{"formula": "Pb4CdSe2STe2", "sg": "Cm, monoclinic", "xc": "HSE12", "remark": "doubtful: it includes the strain energy of another functional's geometry", "ΔH_mix relative to Pb4CdSe3Te2 (R-3m) and Pb4CdS3Te2 (R-3m) [meV per atom]": 0.799}
{"formula": "Pb8Cd2SeS5Te4", "sg": "Cm", "xc": "r²SCAN", "remark": "doubtful: the cells may differ in a second way, such as a distortion that only some of them made, so their differences needn't come from the stated change", "ΔH_mix relative to Pb4CdSe3Te2 (R-3m) and Pb4CdS3Te2 (R-3m) [meV per atom]": -0.659}